DFT results

## TiNbAl<sub>4</sub> (Pm)
MS-PBEl results
DOS near E<sub>F</sub> (about ±0.4 eV): 0.418 states/eV per atom

## U<sub>3</sub>Pd<sub>3</sub>Sb<sub>4</sub> (I-43d), Si dopant on a Sb site (Si<sub>Sb</sub>), dopant: Si, 6.25%
TASK results
net spin magnetic moment per cell: 24.99 Bohr magnetons
maximum spin magnetic moment on a single atom: 2.255 Bohr magnetons